First-principles data

HSE06 gives an O vacancy with added 2 H near the interface of amorphous SiO2 on amorphous InGaZnO4 (2.2 Å into the amorphous InGaZnO4 from interface 1) (remark: one site in one model; one charge is only metastable; the glass itself may hold the carrier; the passivant doesn't stay bonded at the defect; includes a wider rearrangement of the stack; an unsure charge correction; this method missed its lab check) a (+4/+2) charge transition level above the a-InGaZnO4 VBM of 3.00 eV.
HISS predicts that an O vacancy with extra NH, near the a-Al2O3/a-InGaZnO4 interface (at a depth of 1.5 Å in amorphous InGaZnO4 from interface 1) (remark: one site in one model; the passivant doesn't stay bonded at the defect; includes a wider rearrangement of the stack; the same calculation in HSE06 missed its lab check) has a (+4/+2) charge transition level above the a-InGaZnO4 VBM of 1.62 eV.
r²SCAN predicts that O-deficient site (V_O) with 2 H added, close to the a-HfO2/a-InGaZnO4 interface (at a depth of 5.7 Å in amorphous HfO2 from interface 1) (remark: one site in one model; one charge is only metastable; the passivant doesn't stay bonded at the defect; includes a wider rearrangement of the stack; the same calculation in HSE06 missed its lab check) has a (+4/+2) charge transition level above the a-InGaZnO4 VBM of 2.45 eV.